{"formula": "InGaZnO4", "sg": "P2/m", "case": "Sb on Ga's site, Ga and Zn ordered in rows, charge +1, spin 1/2, about Cs symmetry, nucleus: Ga with 4 O at 1.87 to 1.91 Å, 3.28 Å from the atom with the most spin", "xc": "HSE06", "remark": "this charge is never the stable one", "⁶⁹Ga nuclear quadrupole coupling eQV_zz/h [MHz]": -11.5, "EFG asymmetry (Vxx − Vyy)/Vzz": 0.35, "integrated spin magnetization in the atom's Voronoi volume [electrons]": 0.004, "s-orbital spin population in the atom's PAW sphere [electrons]": 0.002, "atomic p spin population ρp (PAW sphere) [electrons]": 0.001, "integrated d spin density inside the atomic PAW sphere [electrons]": 0.001}
{"formula": "α-cristobalite SiO2(101) with 4.9 single silanols per nm²", "case": "etch step (*O)2HfF2 + HF(g) + H2O(g) → (*O)HfF3 + *OH + H2O(g) (HF breaking the Hf-O back bond, with H2O as the proton's relay; once the site has reacted with 1 HF; Hf in place of the reacting Si atom; the site also has a dative bond to *OH), 1.63 nm² cell", "xc": "r²SCAN+rVV10", "newly formed Hf–F bond distance in the product state [Å]": 1.93, "newly formed O–H bond distance in the product state [Å]": 0.97}